formula; space group; system; functional; remark; first inflection of the O K edge with a whole hole [eV]; first peak of the O K edge with a whole hole [eV]; tallest peak of the O K edge with a whole hole [eV]
Sr2RuNbO6; I4122; element: O, hole: whole; r²SCAN, with a whole hole; may be 1 to 2 eV off in a magnet with no gap; 530.5; 531.5; 535.7